Computed values

Q: What does RPBE ΔSCF on r2SCAN+rVV10 geometries give for a surface W atom (bonded to H and 10 W, and to C of the adsorbate; level with the adsorbate-free surface's top heavy atom; one of 2 alike) beside intact adsorbed (2,4-dimethylpentadienyl)(ethylcyclopentadienyl)ruthenium on clean W(110) surface (coverage 0.88 per nm²) (remark: its lab check passed, but had no case like this; partly dissociated, with a bond stretched by over 18%)?
A: The W 4f7/2 binding energy (referenced to the Fermi level, calibrated to one measured line) is 31.28 eV and the tungsten 4f7/2 core-electron binding energy shift (ΔCEBE) from the same level in the substrate is -0.11 eV.

Q: What does rev-vdW-DF2 give for CH3 adsorbed on Al-terminated RuAl(100) precovered with 3.1 (Cp) per nm² (1.61 nm² cell) (remark: this method missed its lab check on clean surfaces)?
A: The surface binding energy of the adsorbate, E_b (negative if bound) is -2.01 eV.